We ran PBEsol on tetragonal TaSiAs (P4/nmm) ((001)-plane biaxial strain: +1%) and found that its density of states N(E) averaged over approximately E_F ± 0.2 eV is 0.270 states/eV per atom, its elastic strain energy is 3.455 meV per atom and its ⟨σ_∥⟩ (tension positive) is 3.458 GPa.